DFT results

r²SCAN predicts that PbHg4Se4Te in I-4m2 (remark: doubtful: the gap is so narrow that the bands may be inverted) has a m_e* of 0.08 m_e. LAK predicts that AlNaRb₂H₆ in #225 has a m_e* of 0.40 m_e. r2SCAN+rVV10 predicts that Al₄As₃Sb in #25 has a m_e* of 0.26 m_e. AM05 gives Ca₂BaNa₃P₂Sb in #38 (remark: doubtful) a m_e* of 0.47 m_e. TASK predicts that Al₅P₄As in #119 (remark: doubtful) has a m_e* of 0.34 m_e. r²SCAN predicts that Sn₂Li₂AgCsS₄ in #8 has a m_e* of 0.71 m_e. r2SCAN+D4 gives Cd₃MgS₂TeSe in #8 a m_e* of 0.16 m_e. r2SCAN+rVV10 predicts that NbIn₃S₄ in #217 has a m_e* of 0.66 m_e.